First-principles data

| Crystal | Symmetry | Functional | r2SCAN E_g w/ SOC [eV] |
|---|---|---|---|
| NiTiSnS3 | P2_1/m, no. 11 | r²SCAN + spin-orbit coupling | 0.09 |
| (H3O)Ga(H5O2)F5·2H2O | Pc, no. 7 | r²SCAN + spin-orbit coupling | 6.40 |
| Rb2Cd2TeO6 | C2/m | r²SCAN + spin-orbit coupling | 2.30 |
| Ca(SCN)2 (calcium thiocyanate) | C2/c, no. 15 | r²SCAN + spin-orbit coupling | 3.82 |